DFT results

compound & case & method & shortest non-bonded adsorbate Ge to surface N distance [Å] & largest-magnitude change in Ge-H bond length on adsorption (signed) [Å] \\
\hline
GeH4 on free-standing single-layer h-BN & molecular adsorption, coverage 0.74 nm⁻² & r2SCAN+rVV10 & 3.47 & 0.002 \\